DFT results

## Ga2O3 in the amorphous state, Ga atom (bonded to 4 O; to 5 O without the defect; 2.23 Å from the defect) at an O vacancy (charge 0; the missing O was bonded to 3 Ga; nearest metals Ga at 1.5 Å, Ga at 1.7 Å, Ga at 2.2 Å, Ga at 3.3 Å and Ga at 3.5 Å)
r²SCAN results
remark: not checked against measurements; a learned potential made the glass; with the core hole its sign may differ
initial-state contribution to the Ga 1s binding energy shift from the average over Ga atoms in the defect-free film: 0.65 eV
Ga 1s binding energy shift without final-state effects, relative to the same atom in the absence of the defect: 0.39 eV

## c-In2O3, V_In-H_i, charge -2, C1 symmetry, local vibrational mode: the highest of 3, mainly a stretch of O-H
RPBE at r2SCAN's lattice results
remark: rough, as the stretch pulls hard on its neighbours
mode frequency (harmonic): 3048 cm-1

## Si(100)-(2×1), with one F on each dimer atom, etch step (*Ge)2SiF2 + F(g) → (*Ge)SiF3 + *Ge• (F• breaking the Si-Ge back bond, from the Si side; once the site has reacted with 1 F2; Ge in place of three of the site's Si neighbours), 1.18 nm² cell
RPBE//r2SCAN+rVV10 results
remark: r2SCAN+rVV10 missed its lab check on barriers; a barrierless path may exist; its electronic state is in doubt; semilocal DFT tends to lower or remove radicals' barriers; the path was followed in a higher electronic state; the saddle covers only a later part of the step
activation energy from the initial state: 0.00 eV
saddle-point energy relative to the separated reactants: -3.19 eV

## amorphous InGaZnO4 (cooled at 3 K/ps), In atom (bonded to 6 O; 3.94 Å from the defect) at an O vacancy (charge 0; the missing O was bonded to 2 In and 1 Ga; nearest metals Ga at 1.6 Å, In at 1.8 Å, In at 2.4 Å, Ga at 3.3 Å and Zn at 3.4 Å)
r²SCAN results
remark: such values missed their lab check, which had only other elements; a learned potential made the glass
C_Q(¹¹⁵In): 149 MHz
EFG tensor asymmetry: 0.27

## Ti + Ag system (two neutral atoms in free space), classical trajectories on the repulsive branch of the lowest potential curve found, Ag impinging on stationary Ti, laboratory impact energy
scalar-relativistic r2SCAN results
remark: not checked against measurements
−(1/N)(dE/dx)_n at E = 325 eV: 557 eV Å²
−(1/N)(dE/dx)_n at E = 976 eV: 1030 eV Å²
−(1/N)(dE/dx)_n at E = 3253 eV: 1910 eV Å²
−(1/N)(dE/dx)_n at E = 9760 eV: 2950 eV Å²

## α-cristobalite SiO2(101) with 4.9 single silanols per nm², ordered monolayer of the aminosilane C8H21NSi (O-H* + R-SiMe2(NMe2) → O-SiMe2R* + HNMe2, R = butyl), 2.45 molecules per nm², 2 per cell
rev-vdW-DF2 results
remark: this kind of calculation missed its lab check; such tilts were far too large
average tail tilt angle from the surface normal: 41 deg

## B2 PdCu (Pm-3m)
r2SCAN with spin–orbit coupling + Boltzmann transport results
remark: the same calculation in r2SCAN missed its lab check
phonon-limited electrical resistivity at 295 K: 3.91 μΩ-cm
phonon-limited electrical resistivity at 373 K: 4.75 μΩ-cm
phonon-limited electrical resistivity at 673 K: 7.49 μΩ-cm

## Al2O3 on 4H-SiC(0001), Al atom (bonded to 4 O at 1.77 to 1.89 Å; 3.1 Å into the amorphous Al2O3 from the interface at the Si face (0001) of 4H-SiC) in a stack
HSE06 results
remark: one small model of the interface
ground-state intrinsic atomic orbital (IAO) charge on the aluminum atom: 1.32 e

## surface reaction NH2* + O* → NH* + OH* on the Si-terminated (112) surface of tetragonal MoSi2
r2SCAN+rVV10//rev-vdW-DF2 results
remark: not checked against measurements
reaction energy relative to isolated adsorbed species, without coadsorbate interactions: -0.07 eV

## Al3Sc(1 1 1) surface, L12 structure, unreconstructed
r2SCAN+rVV10 on rescaled PBEsol geometries results
remark: not checked against measurements
E_vac − E_F: 4.44 eV

## GaCl2⁻ formation by gas-phase elimination of atomic I from GaCl2I⁻
ωB97M-V//ωB97X-D3(BJ) results
remark: not checked against measurements
dissociation energy D_0: 1.71 eV

## EtNH2 adsorbed on bare RuAl(110), molecular adsorption, coverage 1.00 nm⁻²
r2SCAN+rVV10 results
deformation energy of the surface: 0.08 eV
ΔE_def of the adsorbate: 0.04 eV
adsorbate-surface interaction energy E_int at the adsorbed geometry: -1.60 eV
nonlocal dispersion contribution to the adsorption energy: -0.32 eV

## bare monoclinic WO3(001), ordered monolayer of the carboxylic acid C13H26O2 (R-COOH → RCOO* + H*, R = dodecyl, H* on a surface anion), 1.84 molecules per nm², 1 per cell
rev-vdW-DF2 results
remark: this kind of calculation missed its lab check; such tilts were far too large; protons moved, so the layer isn't quite the equation's product
tail-group tilt (from surface normal): 71 deg

## Se + Br system (two neutral atoms in free space), lowest state found, E(AB) − E(A) − E(B)
scalar-relativistic CCSD(T) results
remark: not checked against measurements
interaction energy at a separation of 1.2 Å: 62.46 eV
interaction energy at a separation of 1.3 Å: 40.36 eV
interaction energy at a separation of 1.4 Å: 25.39 eV
interaction energy at a separation of 1.5 Å: 15.32 eV
interaction energy at a separation of 1.6 Å: 8.624 eV
interaction energy at a separation of 1.8 Å: 1.410 eV

## β-Si3N4(0001) with 6.0 OH/nm² and 6.0 NH/nm², reaction O-H* + Ru(PhEt)(Et-chd) → O-Ru(Et-chd)(PhEt·H)* (Ru(PhEt)(Et-chd) = (1-ethyl-1,4-cyclohexadiene)(ethylbenzene)ruthenium), in-plane cell area 1.50 nm², pressure of the gas 10 Pa
transition-state theory on optB88-vdW//r2SCAN+rVV10 results
remark: r2SCAN+rVV10 missed its lab check on sticking probabilities; a lower path may exist; the slab has a lower form; with estimated vibrations
common logarithm of the forward reaction rate coefficient (per second, from the adsorbed state) at 250 °C: 1.1

## hcp Co (P63/mmc, no. 194), point defect Mo_Co
RPBE results
remark: this method missed its lab check
change in defect formation energy at -1.5% volumetric strain under hydrostatic deformation: 66 meV
change in defect formation energy at +1.5% volumetric strain under hydrostatic deformation: -64 meV
formation energy relative to the unstrained crystal at -2% biaxial strain in the (001) plane: 165 meV
formation energy relative to the unstrained crystal at +2% biaxial strain in the (001) plane: -154 meV
formation energy change ΔE_form (uniaxial stress ∥ [100], -1% strain): 24 meV
formation energy change ΔE_form (uniaxial stress ∥ [100], +1% strain): -21 meV